{"compound": "protonolysis reaction YCl3 + CH3CH(CH3)OH → Y(CH3CH(CH3)O)Cl2 + HCl in the gas phase", "method": "ωB97X-D3(BJ)", "Y-O distance (new bond, first product) [Å]": 1.98, "Mayer bond order (MBO) of the newly formed Y–O bond in the first product": 0.97, "Hirshfeld charge of Y in the first product [e]": 0.89, "length of the new hydrogen–chlorine bond in the second reaction product [Å]": 1.28, "Mayer bond order of the second product's new hydrogen–chlorine bond": 0.99}
{"compound": "transition state 3 in the aqueous-phase Y–O scission of the Y2O3 model cluster YCl2(H2O)-OY(OH)2(H2O) by H3PO4", "system": "3 further explicit waters, etchant at 1 mol/L, a path on which the metal first binds the new group; at this point: H transfer", "method": "B3LYP-D4/C-PCM", "internuclear distance of the scissile Y–O bond to the leaving group [Å]": 2.451, "magnitude of the imaginary frequency ν‡ [cm^-1]": 823}